r2SCAN run on BiFeO3 (bismuth ferrite) in Cc, monoclinic finished: energy above competing phases = 97 meV/atom